First-principles data

1. triclinic As23Se2S24Br23 (P1), (100) surface: r2SCAN+rVV10 surface energy 0.2 J/m2
2. Ta4Si3O16 (I-43m): DFT (r2SCAN) calculated least direct gap 4.93 eV